- HfTi<sub>2</sub>C<sub>2</sub> in P3m1, #156, at 5 GPa: WC DOS near E<sub>F</sub> (about ±0.2 eV) 0.386 states/eV per atom
- Pd8Te in I4/mmm, +0.75% uniaxial strain along [110]: DFT-PBEsol DOS near E<sub>F</sub> (about ±0.2 eV) 1.043 states/eV per atom, strain energy per atom 0.104 meV/atom, uniaxial stress σ (positive in tension) 0.349 GPa
- Rh<sub>3</sub>Ni in R-3m, #166, on the lattice of Co3Ni: TM DOS near E<sub>F</sub> (about ±0.2 eV) 1.150 states/eV per atom, Fermi velocity averaged over the Fermi surface 4.623 10⁵ m/s, spin polarization P close to the Fermi level -8.53 %, highest spin magnetic moment among all atomic sites 0.259 Bohr magnetons
- NiW<sub>8</sub> in I4/mmm, #139, on the lattice of TiW8: DFT (LDA) DOS near E<sub>F</sub> (about ±0.2 eV) 0.884 states/eV per atom
- Nb<sub>6</sub>PdPt in Pm-3, #200: revTPSS (remark: doubtful) DOS near E<sub>F</sub> (about ±0.2 eV) 1.202 states/eV per atom
- MgFePd<sub>6</sub> in P4/mmm, #123, +1% biaxial strain in the (001) plane: DFT-r2SCAN DOS near E<sub>F</sub> (about ±0.2 eV) 0.746 states/eV per atom, spin polarization P close to the Fermi level -27.09 %, highest spin magnetic moment among all atomic sites 3.456 Bohr magnetons
- V<sub>2</sub>CSb in P6<sub>3</sub>/mmc, #194, +1.5% biaxial strain in the (0001) plane: DFT (LDA) DOS near E<sub>F</sub> (about ±0.2 eV) 1.012 states/eV per atom
- W2VS5Te in P3m1: r2SCAN+D3(BJ) DOS near E<sub>F</sub> (about ±0.2 eV) 0.168 states/eV per atom, spin polarization P close to the Fermi level -61.74 %, Hill shear modulus 37.20 GPa, E<sub>VRH</sub> 90.68 GPa, C<sub>11</sub> 209.6 GPa, C<sub>12</sub> 43.34 GPa